At the r2SCAN meta-GGA level, CaLa6In5 (Immm) (remark: metallic, and in good metals electrons carry most of the heat) shows a ratio of bulk modulus to shear modulus of 3.35, a longitudinal speed of sound of 3.15 km s⁻¹, a transverse sound velocity of 1.46 km s⁻¹, an average sound speed v_avg of 1.64 km s⁻¹, a Debye temp. of 154 K and an amorphous limit of the lattice thermal conductivity of 0.34 W/m·K.
At the r2SCAN meta-GGA level, Sc6Ge2AsTe3 (#12) (remark: metallic, and in good metals electrons carry most of the heat) shows a ratio of bulk modulus to shear modulus of 1.52, a longitudinal speed of sound of 5.20 km s⁻¹, a transverse sound velocity of 3.08 km s⁻¹, an average sound speed v_avg of 3.41 km s⁻¹, a Debye temp. of 356 K and an amorphous limit of the lattice thermal conductivity of 0.78 W/m·K.
At the r2SCAN meta-GGA level, SrY2TiN4 (#63) shows a ratio of bulk modulus to shear modulus of 1.84, a longitudinal speed of sound of 6.76 km s⁻¹, a transverse sound velocity of 3.79 km s⁻¹, an average sound speed v_avg of 4.22 km s⁻¹, a Debye temp. of 506 K and an amorphous limit of the lattice thermal conductivity of 1.3 W/m·K.
At the r2SCAN meta-GGA level, PdAuAl4 (#123) (remark: metallic, and in good metals electrons carry most of the heat) shows a ratio of bulk modulus to shear modulus of 2.86, a longitudinal speed of sound of 5.18 km s⁻¹, a transverse sound velocity of 2.53 km s⁻¹, an average sound speed v_avg of 2.84 km s⁻¹, a Debye temp. of 325 K and an amorphous limit of the lattice thermal conductivity of 0.84 W/m·K.
According to r2SCAN meta-GGA, Ba4Pt3Au (#25) (remark: metallic, and in good metals electrons carry most of the heat) has a ratio of bulk modulus to shear modulus of 2.56, a longitudinal speed of sound of 2.72 km s⁻¹, a transverse sound velocity of 1.38 km s⁻¹, an average sound speed v_avg of 1.54 km s⁻¹, a Debye temp. of 147 K and an amorphous limit of the lattice thermal conductivity of 0.31 W/m·K.
At the r2SCAN+rVV10 level, BaGa2SnS6 (#15) shows a ratio of bulk modulus to shear modulus of 2.44, a longitudinal speed of sound of 4.45 km s⁻¹, a transverse sound velocity of 2.29 km s⁻¹, an average sound speed v_avg of 2.56 km s⁻¹, a Debye temp. of 266 K and an amorphous limit of the lattice thermal conductivity of 0.61 W/m·K.
According to r2SCAN meta-GGA, BaPtZn2 (#160) (remark: metallic, and in good metals electrons carry most of the heat) has a ratio of bulk modulus to shear modulus of 3.01, a longitudinal speed of sound of 3.28 km s⁻¹, a transverse sound velocity of 1.58 km s⁻¹, an average sound speed v_avg of 1.77 km s⁻¹, a Debye temp. of 182 K and an amorphous limit of the lattice thermal conductivity of 0.43 W/m·K.
At the r2SCAN meta-GGA level, Ba3Sr4In (#123) (remark: metallic, and in good metals electrons carry most of the heat) shows a ratio of bulk modulus to shear modulus of 1.48, a longitudinal speed of sound of 2.68 km s⁻¹, a transverse sound velocity of 1.60 km s⁻¹, an average sound speed v_avg of 1.77 km s⁻¹, a Debye temp. of 139 K and an amorphous limit of the lattice thermal conductivity of 0.23 W/m·K.
At the r2SCAN meta-GGA level, YNiGa2Al2 (#63) (remark: metallic, and in good metals electrons carry most of the heat) shows a ratio of bulk modulus to shear modulus of 1.62, a longitudinal speed of sound of 5.62 km s⁻¹, a transverse sound velocity of 3.27 km s⁻¹, an average sound speed v_avg of 3.63 km s⁻¹, a Debye temp. of 420 K and an amorphous limit of the lattice thermal conductivity of 1.0 W/m·K.
According to r2SCAN meta-GGA, SrCuZn2 (#160) (remark: metallic, and in good metals electrons carry most of the heat) has a ratio of bulk modulus to shear modulus of 2.27, a longitudinal speed of sound of 3.91 km s⁻¹, a transverse sound velocity of 2.06 km s⁻¹, an average sound speed v_avg of 2.31 km s⁻¹, a Debye temp. of 246 K and an amorphous limit of the lattice thermal conductivity of 0.58 W/m·K.
At the r2SCAN meta-GGA level, Y2Ir3PtSi4 (#115) (remark: metallic, and in good metals electrons carry most of the heat) shows a ratio of bulk modulus to shear modulus of 2.55, a longitudinal speed of sound of 5.20 km s⁻¹, a transverse sound velocity of 2.64 km s⁻¹, an average sound speed v_avg of 2.96 km s⁻¹, a Debye temp. of 345 K and an amorphous limit of the lattice thermal conductivity of 0.89 W/m·K.
At the r2SCAN meta-GGA level, Ba8IrAg2Au (#10) (remark: metallic, and in good metals electrons carry most of the heat) shows a ratio of bulk modulus to shear modulus of 2.29, a longitudinal speed of sound of 2.29 km s⁻¹, a transverse sound velocity of 1.20 km s⁻¹, an average sound speed v_avg of 1.34 km s⁻¹, a Debye temp. of 110 K and an amorphous limit of the lattice thermal conductivity of 0.20 W/m·K.
At the r2SCAN meta-GGA level, Ag3ZnGaAl (P21/m) (remark: metallic, and in good metals electrons carry most of the heat) shows a ratio of bulk modulus to shear modulus of 4.97, a longitudinal speed of sound of 3.84 km s⁻¹, a transverse sound velocity of 1.53 km s⁻¹, an average sound speed v_avg of 1.73 km s⁻¹, a Debye temp. of 203 K and an amorphous limit of the lattice thermal conductivity of 0.60 W/m·K.
At the r2SCAN meta-GGA level, Föppl-structure Li2O2 shows a ratio of bulk modulus to shear modulus of 1.42, a longitudinal speed of sound of 8.12 km s⁻¹, a transverse sound velocity of 4.90 km s⁻¹, an average sound speed v_avg of 5.41 km s⁻¹, a Debye temp. of 807 K and an amorphous limit of the lattice thermal conductivity of 2.5 W/m·K.
At the r2SCAN meta-GGA level, CaPt(PO4)2 (#147) shows a ratio of bulk modulus to shear modulus of 1.97, a longitudinal speed of sound of 4.92 km s⁻¹, a transverse sound velocity of 2.71 km s⁻¹, an average sound speed v_avg of 3.02 km s⁻¹, a Debye temp. of 398 K and an amorphous limit of the lattice thermal conductivity of 1.1 W/m·K.
According to r2SCAN meta-GGA, KLa2NbO6 (C2/m) has a ratio of bulk modulus to shear modulus of 2.10, a longitudinal speed of sound of 5.51 km s⁻¹, a transverse sound velocity of 2.98 km s⁻¹, an average sound speed v_avg of 3.32 km s⁻¹, a Debye temp. of 394 K and an amorphous limit of the lattice thermal conductivity of 1.0 W/m·K.